{"compound": "gaseous MoCl", "system": "name: molybdenum monochloride", "method": "binary-encounter-Bethe (BEB) theory on G0W0 levels//ωB97X-D3(BJ)", "remark": "not checked against measurements", "total electron-impact ionization cross section Q_ion(10 eV) [Å²]": 0.574, "total electron-impact ionization cross section Q_ion(12 eV) [Å²]": 1.60, "total electron-impact ionization cross section Q_ion(15 eV) [Å²]": 3.59, "total electron-impact ionization cross section Q_ion(20 eV) [Å²]": 6.06, "total electron-impact ionization cross section Q_ion(30 eV) [Å²]": 8.79, "total electron-impact ionization cross section Q_ion(50 eV) [Å²]": 10.5}
{"compound": "gaseous SbHCl", "system": "name: chlorohydridoantimony", "method": "binary-encounter-Bethe (BEB) theory on G0W0 levels//ωB97X-D3(BJ)", "remark": "not checked against measurements", "total electron-impact ionization cross section Q_ion(10 eV) [Å²]": 0.212, "total electron-impact ionization cross section Q_ion(12 eV) [Å²]": 0.739, "total electron-impact ionization cross section Q_ion(15 eV) [Å²]": 2.31, "total electron-impact ionization cross section Q_ion(20 eV) [Å²]": 4.59, "total electron-impact ionization cross section Q_ion(30 eV) [Å²]": 7.30, "total electron-impact ionization cross section Q_ion(50 eV) [Å²]": 8.88}